Compound	Theory	Remark	Thermochemical threshold at 0 K [eV]
gas-phase dissociative ionization e⁻ + ZrCl3(NMe2) → ZrCl3⁺ + NMe2 + 2 e⁻	CCSD(T)//ωB97X-D3(BJ)	not checked against measurements	11.87
reaction Mn(NH₂)(CO)₃(g) + e⁻ → Mn(NH₂)(CO)₂⁺(g) + CO(g) + 2e⁻	PBE0-D3(BJ)//ωB97X-D3(BJ)	not checked against measurements	7.70
gas-phase dissociative ionization e⁻ + SeH(OSiMe3) → Se(OSiMe3) + H⁺ + 2 e⁻	B2GP-PLYP-D3(BJ)//ωB97X-D3(BJ)	not checked against measurements	16.44
gas-phase dissociative electron attachment e⁻ + Se(NH2)(OtBu) → Se(OtBu)⁻ + NH2	r2SCAN-D4//ωB97X-D3(BJ)	not checked against measurements	0.69